First-principles data

With r2SCAN-D4//ωB97X-D3(BJ), we obtain for Cl atom elimination from MgHCl upon gas-phase electron capture to leave the MgH⁻ anion (remark: not checked against measurements) a thermodynamic threshold energy at 0 K of 4.10 eV.